Simulation summary

When hydrogen interstitial embedded in the layer of an unsupported 1T-PtS<sub>2</sub> monolayer is calculated with rev-vdW-DF2, the favored charge state with the Fermi energy at the gap centre is 0.00 e.

When freestanding 2H-WSe<sub>2</sub> (monolayer, 2% biaxial tensile strain) with one adsorbed Ti atom is calculated with rev-vdW-DF2, the favored charge state with the Fermi energy at the gap centre is 0.00 e.